Simulation summary

wurtzite AlN alloyed with Er at 8.33% of the cation sites, stress-free, one quasi-random Al44Er4N48 cell; r2SCAN+rVV10; longitudinal wave velocity along the c axis at constant electric displacement 9.49 km/s
wurtzite Al₀.₇₅Sc₀.₂₅N co-doped with Ca (8.33% of cation sites) and Zr (8.33% of cation sites), stress-free, one quasi-random Al28Sc12Zr4Ca4N48 cell; r2SCAN meta-GGA; longitudinal wave velocity along the c axis at constant electric displacement 8.26 km/s
wurtzite ZnS alloyed with Mg at 8.33% of the cation sites, stress-free, one quasi-random Zn44Mg4S48 cell; DFT (PBEsol) (remark: not checked against measurements); longitudinal wave velocity along the c axis at constant electric displacement 5.96 km/s
wurtzite AlN alloyed with In at 33.3% of the cation sites, (0001) film at 0% biaxial strain, one quasi-random Al32In16N48 cell; DFT-LDA (remark: not checked against measurements); longitudinal wave velocity along the c axis at constant electric displacement 8.38 km/s
wurtzite GaN co-doped with Li (4.17% of cation sites) and P (4.17% of cation sites), stress-free, one quasi-random Ga44Li2P2N48 cell; HSE06 hybrid DFT (remark: not checked against measurements); longitudinal wave velocity along the c axis at constant electric displacement 8.11 km/s
wurtzite AlN alloyed with Be at 8.33% of the metal sites and O at 8.33% of the non-metal sites, stress-free, one quasi-random Al44Be4N44O4 cell; DFT (PBEsol); longitudinal wave velocity along the c axis at constant electric displacement 10.81 km/s
wurtzite Al₀.₆₇Sc₀.₃₃N co-doped with Mg (2.08% of cation sites) and Hf (2.08% of cation sites), stress-free, one quasi-random Al30Sc16HfMgN48 cell; r2SCAN meta-GGA; longitudinal wave velocity along the c axis at constant electric displacement 8.49 km/s
wurtzite GaN alloyed with Nd at 4.17% of the cation sites, stress-free, one quasi-random Ga46Nd2N48 cell; r2SCAN+rVV10 (remark: not checked against measurements); longitudinal wave velocity along the c axis at constant electric displacement 7.78 km/s
wurtzite GaN co-doped with Sr (12.5% of cation sites) and Ti (12.5% of cation sites), stress-free, one quasi-random Ga36Sr6Ti6N48 cell; HSE06 hybrid DFT (remark: not checked against measurements); longitudinal wave velocity along the c axis at constant electric displacement 7.13 km/s
wurtzite AlN with Ca on 25% of the cation sites and Ta on 12.5% of the cation sites, stress-free, one quasi-random Al30Ca12Ta6N48 cell; HSE06 hybrid DFT; longitudinal wave velocity along the c axis at constant electric displacement 6.07 km/s
wurtzite Al0.75Sc0.25N with Lu on 12.5% of the cation sites, stress-free, one quasi-random Al30Sc12Lu6N48 cell; HSE06 hybrid DFT; longitudinal wave velocity along the c axis at constant electric displacement 7.57 km/s
wurtzite AlN alloyed with Hf at 8.33% of the metal sites and C at 8.33% of the non-metal sites, stress-free, one quasi-random Al44Hf4C4N44 cell; DFT-LDA; longitudinal wave velocity along the c axis at constant electric displacement 9.42 km/s